Calculated properties

pristine TiN(100), WOCl4 adsorbed on a full inhibitor layer of aniline (bound by aniline → C6H6N* + ½ H2; 4.5 per nm²), 1.78 nm² slab cell, gas phase at 10 Pa / transition-state theory on optB88-vdW//r²SCAN+rVV10 (remark: not checked against measurements; the adsorbed precursor is ionized, so this holds only at about one per cell; with estimated vibrations) / log10 of the equilibrium fractional coverage by the intact molecule, ignoring reactions (400 °C): -6.2
non-crystalline HfO2 with 6.7 surface OH groups per square nanometer, reaction C6H6N* + H2O → aniline + OH* at a full inhibitor layer of aniline (bound by aniline + OH* → C6H6N* + H2O; 4.2 per nm²), 1.19 nm² slab cell, gas phase at 10 Pa / transition-state theory on r²SCAN+rVV10 (remark: this method missed its lab check on layers' densities and losses; a higher saddle may lie on the way; one patch of a glass that a learned potential made; the loss may only thin the layer) / log10 of the net rate per site in s⁻¹, ignoring competing reactions (150 °C): 3.8 / log10 of the net rate per site in s⁻¹, ignoring competing reactions (250 °C): 3.4 / log10 of the net rate per site in s⁻¹, ignoring competing reactions (350 °C): 3.0 / log10 of the net rate per site in s⁻¹, ignoring competing reactions (450 °C): 2.7
bare Ru(0001), reaction MoO2(acac)2 → C10H13MoO6* + H* (by C-H scission; MoO2(acac)2 = bis(acetylacetonato)dioxomolybdenum), 1.57 nm² cell, gas at 10 Pa / transition-state theory on optB88-vdW//r²SCAN+rVV10 (remark: r2SCAN+rVV10 missed its lab check on sticking probabilities; a structure isn't fully relaxed) / log10 of the reverse rate constant in s⁻¹ (250 °C): 4.9 / log10 of the reaction probability per collision (250 °C): 0.0
clean W(110), reaction ZrCp(NMe2)3 → C11H22N3Zr* + H* (by C-H scission; ZrCp(NMe2)3 = (cyclopentadienyl)tris(dimethylamido)zirconium) at a full inhibitor layer of (dimethylamino)trimethylsilane (bound by SiMe3(NMe2) → SiC5H14N* + ½ H2; 2.0 per nm²), 1.48 nm² slab cell, gas phase at 10 Pa / transition-state theory on optB88-vdW//r²SCAN+rVV10 (remark: not checked against measurements; with estimated vibrations) / Arrhenius activation energy of the reaction from the adsorbed state (250 °C): 1.50 eV / log10 of the rate constant of the reaction from the adsorbed state in s⁻¹ (250 °C): -6.5 / log10 of the reaction probability per collision (250 °C): -17.0
SiO2(101) (α-cristobalite, 4.9 Si-H/nm²), reaction Si-H* + Mo(PhEt)2 → Si-Mo(PhEt)(PhEt·H)* (Mo(PhEt)2 = bis(ethylbenzene)molybdenum), 1.63 nm² slab cell, gas phase at 10 Pa / transition-state theory on r²SCAN+rVV10 (remark: this method missed its lab check on sticking probabilities; a lower path may exist; the path runs on past a lower product; the saddle may be that of another motion; with estimated vibrations) / log10 of the reverse rate constant in s⁻¹ (250 °C): 8.8
hydroxylated hexagonal La2O3(0001) (10.0 OH/nm²), reaction MoO2Cl2 → MoO2Cl* + Cl* at a full inhibitor layer of aniline (bound by aniline + OH* → C6H6N* + H2O; 3.3 per nm²), less one molecule per cell,, 1.20 nm² slab cell, gas phase at 10 Pa / transition-state theory on optB88-vdW//r²SCAN+rVV10 (remark: not checked against measurements; from a constrained structure, not a true saddle; the product can fall back, so it assumes a further step that takes 1 s; the slab has a lower form; the surface has many forms, and lower ones may exist; with estimated vibrations) / log10 of the net rate per site in s⁻¹, ignoring competing reactions (250 °C): -1.0 / log10 of the net rate per site in s⁻¹, ignoring competing reactions (400 °C): -3.6 / log10 of the net rate per site in s⁻¹, ignoring competing reactions (550 °C): -5.6
hydroxylated monoclinic ZrO2(-111), with 4.5 bridging OH per nm², carrying the product of O-H* + Ru(dmpd)2 → O-Ru(dmpd)* + Hdmpd, reaction Ru(dmpd)* + H2 → RuH(dmpd)* + H* (with that H on an atom that held the fragment), 1.33 nm² slab cell, gas phase at 10 Pa / transition-state theory on r²SCAN+rVV10 (remark: not checked against measurements; includes a rearrangement of the surface; the precursor's own reaction is doubtful) / Arrhenius activation energy of the reaction from the adsorbed state (250 °C): 0.87 eV / log10 of the prefactor of the reaction from the adsorbed state in s⁻¹ (250 °C): 13.8 / log10 of the rate constant of the reaction from the adsorbed state in s⁻¹ (250 °C): 5.4 / log10 of the forward rate per site in s⁻¹, ignoring the reverse reaction (250 °C): -1.6
non-crystalline Al2O3 with 7.2 surface OH groups per square nanometer, reaction O-H* + MoO2Cl2 → O-MoO2Cl* + HCl at a full inhibitor layer of pinacolborane (bound by HBpin + H* → BC6H12O2* + H2; 2.7 per nm²), less one molecule per cell,, surface cell area 1.11 nm² / rev-vdW-DF2//r²SCAN+rVV10 (remark: not checked against measurements; one patch of a glass that a learned potential made; the slab has a lower form) / transition-state energy (relative to the separated reactants): -0.34 eV / activation barrier (from the adsorbed state): 0.82 eV
bare Cu(111), dimethylbis(methylcyclopentadienyl)hafnium adsorbed on a full inhibitor layer of aniline (bound by aniline → C6H6N* + ½ H2; 5.4 per nm²), less one molecule per cell,, 1.48 nm² cell / r²SCAN+rVV10 / shortest distance from the molecule's Hf to an inhibitor's H: 3.33 Å / height of the precursor's Hf above the undisturbed layer's top heavy atom: 3.7 Å / net Bader charge of the adsorbed molecule: 0.00 e
Cu2O(100) with 5.6 bridging OH per nm² (a model of copper's native oxide), carrying the product of O-H* + Ru(EtCp)(NC4H4) → O-Ru(EtCp)* + pyrrole, reaction Ru(EtCp)* + H2 → RuH(EtCp)* + H* (with that H on an atom that held the fragment), 1.43 nm² slab cell, gas phase at 10 Pa / transition-state theory on HSE06-D3(BJ)//r²SCAN+rVV10 (remark: not checked against measurements; a lower path may exist; the precursor's own reaction is doubtful; with estimated vibrations) / log10 of the rate constant of the reaction from the adsorbed state in s⁻¹ (250 °C): 4.0
(2×1) oxygen-covered Mo(110) surface (½ ML in threefold sites), reaction Ru(tmm)(CO)3 → Ru(tmm)(CO)2* + CO* (Ru(tmm)(CO)3 = tricarbonyl(trimethylenemethane)ruthenium) at a full inhibitor layer of butanethiol (bound by BuSH → C4H9S* + ½ H2; 5.0 per nm²), surface cell area 1.82 nm² / r²SCAN+rVV10 (remark: not checked against measurements) / reaction energy (from the separated reactants to the adsorbed products): 0.90 eV
amorphous Si2N2O substrate exposing 1.7 NH2, 3.4 OH and 3.4 NH sites per square nanometer, reaction N-H* + Hf(NMe2)4 → N-Hf(NMe2)3* + HNMe2 (Hf(NMe2)4 = tetrakis(dimethylamido)hafnium) at a full inhibitor layer of (dimethylamino)trimethylsilane (bound by SiMe3(NMe2) + H* → SiC3H9* + C2H7N; 2.5 per nm²), less one molecule per cell,, 1.18 nm² slab cell, gas phase at 10 Pa / transition-state theory on optB88-vdW//r²SCAN+rVV10 (remark: not checked against measurements; its edge-sharing tetrahedra may be unusually reactive; one patch of a glass that a learned potential made; the slab has a lower form; with estimated vibrations) / log10 of the net rate per site in s⁻¹, ignoring competing reactions (150 °C): -14.8 / log10 of the net rate per site in s⁻¹, ignoring competing reactions (250 °C): -13.7 / log10 of the net rate per site in s⁻¹, ignoring competing reactions (350 °C): -13.0
bare Ir(111), reaction [C5H14NSi]* + MoO2Cl2 → Cl* + [C5H14NSi]MoO2Cl* at a full inhibitor layer of (dimethylamino)trimethylsilane (bound by SiMe3(NMe2) → SiC5H14N* + ½ H2; 1.9 per nm²), 1.59 nm² cell / rev-vdW-DF2//r²SCAN+rVV10 (remark: not checked against measurements; an unconfirmed saddle) / transition-state energy (relative to the separated reactants): 0.34 eV / activation barrier (from the adsorbed state): 0.94 eV
bare c-TaN(100) (distorted), reaction MoCl5 → MoCl4* + Cl* at a full inhibitor layer of (dimethylamino)trimethylsilane (bound by SiMe3(NMe2) → SiC5H14N* + ½ H2; 1.9 per nm²), less one molecule per cell,, surface cell area 1.54 nm² / rev-vdW-DF2//r²SCAN+rVV10 (remark: not checked against measurements; its electronic state is in doubt; the ideal slab's distortion is peculiar to this cell) / transition-state energy (relative to the separated reactants): -6.23 eV / activation barrier (from the adsorbed state): 0.75 eV / shift of the transition-state energy by the inhibitor (inhibited less uninhibited surface, each at its best site): 0.36 eV / reaction energy (from the separated reactants to the adsorbed products): -7.06 eV
amorphous WO3 with 4.1 OH per nm² (a model of tungsten's native oxide), carrying the product of O-H* + RuCp2 → O-Ru(C5H5)* + CpH, H2 adsorbed, 1.46 nm² cell / transition-state theory on optB88-vdW//r²SCAN+rVV10 (remark: not checked against measurements; one patch of a glass that a learned potential made; the precursor's own reaction is doubtful) / Arrhenius activation energy of molecular desorption (250 °C): 0.02 eV / log10 of the rate constant of molecular desorption in s⁻¹ (150 °C): 11.8 / log10 of the rate constant of molecular desorption in s⁻¹ (250 °C): 11.9 / log10 of the rate constant of molecular desorption in s⁻¹ (350 °C): 11.9 / log10 of the rate constant of molecular desorption in s⁻¹ (450 °C): 11.9
hydroxylated rutile SnO2(110), with 4.7 terminal OH and 4.7 bridging OH per nm², reaction O-H* + MoCl5 → O-MoCl4* + HCl at a full inhibitor layer of (dimethylamino)trimethylsilane (bound by SiMe3(NMe2) + H* → SiC3H9* + C2H7N; 2.3 per nm²), less one molecule per cell,, 1.29 nm² slab cell, gas phase at 10 Pa / transition-state theory on r²SCAN+rVV10 (remark: not checked against measurements; sensitive to the slab's thickness; with estimated vibrations) / Arrhenius activation energy of the reaction from the adsorbed state (400 °C): 0.85 eV / log10 of the prefactor of the reaction from the adsorbed state in s⁻¹ (400 °C): 13.2 / log10 of the rate constant of the reaction from the adsorbed state in s⁻¹ (400 °C): 6.8 / log10 of the reverse rate constant in s⁻¹ (400 °C): 5.4 / log10 of the reaction probability per collision (400 °C): -0.4
a-Si3N4 with an areal density of 4.3 per nm² for NH2 and 4.3 per nm² for NH, H2O adsorbed on a full inhibitor layer of butanoic acid (bound by nPrCOOH + NH2* → C4H7O2* + NH3; 4.3 per nm²), surface cell area 1.16 nm² / transition-state theory on rev-vdW-DF2//r²SCAN+rVV10 (remark: r2SCAN+rVV10 missed its lab check on layers' densities and losses; one patch of a glass that a learned potential made; the slab has a lower form) / Arrhenius activation energy of molecular desorption (250 °C): 0.50 eV / log10 of the rate constant of molecular desorption in s⁻¹ (150 °C): 10.0 / log10 of the rate constant of molecular desorption in s⁻¹ (250 °C): 11.1 / log10 of the rate constant of molecular desorption in s⁻¹ (350 °C): 11.9 / log10 of the rate constant of molecular desorption in s⁻¹ (450 °C): 12.4
4H-SiC(0001) surface with each outermost Si atom capped by a single H, reaction Si-H* + Hf(MeCp)2Me(OMe) → Si-Hf(MeCp)2(OMe)* + CH4 (Hf(MeCp)2Me(OMe) = methoxo(methyl)bis(methylcyclopentadienyl)hafnium), 0.98 nm² slab cell, gas phase at 10 Pa / transition-state theory on optB88-vdW//r²SCAN+rVV10 (remark: not checked against measurements; on the hexagonally stacked one of this polytype's two terraces) / Arrhenius activation energy of desorption of the gaseous product (250 °C): 0.14 eV / log10 of the rate constant of desorption of the gaseous product in s⁻¹ (250 °C): 12.3
O-MoO2(acac)*-modified a-Ta2O5 (4.7 OH per square nanometre), the chemisorbed product of O-H* + MoO2(acac)2 → O-MoO2(acac)* + Hacac, H2 adsorbed, surface cell area 1.27 nm² / r²SCAN+rVV10 (remark: not checked against measurements; one patch of a glass that a learned potential made; the precursor's own reaction is doubtful; the reference surface relaxed to a lower form; the slab has a lower form) / molecular adsorption energy (negative if bound): -0.12 eV